{"compound": "Al3Ba2Pd2", "space_group": "C2/m, monoclinic", "method": "r2SCAN", "interband imaginary permittivity ε″ at 3 eV": 9.0, "interband imaginary permittivity ε″ at 5 eV": 4.8}
{"compound": "Al14Ti", "space_group": "P42/mnm, tetragonal", "method": "r2SCAN", "hyperbolic spectral bandwidth Δ(ħω) [eV]": 0.00, "average interband contribution to Im(ε) in the 800–2500 nm range": 120}
{"compound": "Ni2Rh4Y3", "space_group": "P-1, triclinic", "method": "r2SCAN", "yttrium 4d density of states at the Fermi energy per eV per yttrium atom": 0.48, "nickel 3d density of states at the Fermi energy per eV per nickel atom": 0.85, "rhodium 4d density of states at the Fermi energy per eV per rhodium atom": 0.63}
{"compound": "Nb2O8Te", "space_group": "C2/m, monoclinic", "method": "r2SCAN", "NN Nb–O separation [angstrom]": 1.81, "NN Te–O separation [angstrom]": 1.90}